Calculated properties

formula	symmetry	functional	ΔH_f [eV/atom]
Tl₂CdSnTe₄	I-42m	HSE	-0.39
Cu2MgSnTe4	I-4	r²SCAN	-0.38
Zr₂Cu₂Al	Cmmm	r²SCAN	-0.32
CdBe₄Te₅	I-4m2	r²SCAN	-0.45
SrRuB	P4/nmm	r2SCAN+rVV10	-0.31
YZrSn	P4/nmm	r²SCAN	-0.71
Mg₄TeSe₂S	P-4m2	HSE	-1.34
cubic double perovskite barium zinc tungstate	-	r²SCAN	-2.71